Computed values

At the perturbation theory (r2SCAN) level, Al2SiSe (I-42d, No. 122) shows a high-frequency dielectric constant used as input to AMSET of 8.9.